Calculated properties

a Si dangling bond (backed by two Si and one O) near the interface of HfO2/SiO2 on Si(001), 0.5 Å into the Si from interface 4, the lower (001) face of Si against SiO2, total charge -1, reaction: Si-H + H in a bond of the channel → bare Si + H2 by HSE06 (remark: one path at one site in one model; the bonds that change differ from those named; the products have a lower arrangement; this method missed its lab check) → energy of the final state relative to the neutral dangling bond alone, H2 in the gas and an electron at the conduction edge of Si 0.06 eV